Simulation summary

[r2SCAN meta-GGA] Ta3AlC2 (P63/mmc), Pt substituting for Al, 1 in 8: DOS within ~0.4 eV of E_F = 0.323 states/eV per atom